HSE06 on r2SCAN geometries predicts that an O atom (neighbours Ga at 1.81 Å (which has 4 O), Zn at 1.93 Å (5 O), Zn at 2.01 Å (3 O); 2.6 Å from the defect) at interstitial H (charge -1; as H on metal; nearest metals Zn at 1.6 Å, Zn at 1.8 Å, Ga at 2.6 Å, Zn at 2.7 Å and In at 3.2 Å) in amorphous InGaZnO₄ (a-InGaZnO₄) (remark: such values missed their lab check; a learned potential made the glass; usually not the lowest form at this charge) has a C_Q(¹⁷O) of 4.79 MHz and an EFG asymmetry parameter η of 0.78.